Computed values

compound, space group, functional, result
IrPdZnGa, #216, r2SCAN, density 12.98 g/cm³; mean distance to the nearest neighbour 2.622 Å; lattice constant a 6.054 Å; mean distance from the Ir site to its 8 nearest neighbours 2.622 Å
Zr3Sc3Ru2Au4, I4/mmm, TM, formation energy -0.60 eV/atom